{"compound": "Pd4Ag", "space_group": "R-3m", "system": "(10-11) surface, 4.8 Å thick film", "method": "r2SCAN meta-GGA", "work function [eV]": 5.00}
{"compound": "Hf2TaNi", "space_group": "P4/mmm", "method": "PET-OMat-S (machine-learned potential)", "elastic constant C44 [GPa]": 73.46, "Poisson's ratio (Hill average)": 0.326, "longitudinal speed of sound in a polycrystal [km/s]": 4.023, "transverse speed of sound in a polycrystal [km/s]": 2.046, "elastic Debye temperature [K]": 259.9}
{"compound": "Ga3Al5N4P4", "space_group": "Pm", "system": "Ge substituting for Ga (next to 3 N and 1 P), 1 in 6", "method": "MACE-MPA-0 (machine-learned potential)", "substitution energy [eV]": 0.77}
{"compound": "Sc5Ag4Al", "space_group": "P4/mmm", "system": "neutral Ag vacancy (14-fold site), 40-atom cell", "method": "r2SCAN meta-GGA", "mean outward shift of the defect site's first shell of neighbours [Å]": -0.050, "largest shift of a host atom [Å]": 0.137}